WC predicts that La3LuO6 in P3m1 (+3.6% [0001] uniaxial strain, lateral dimensions fixed) has a theoretical energy band gap of 3.69 eV.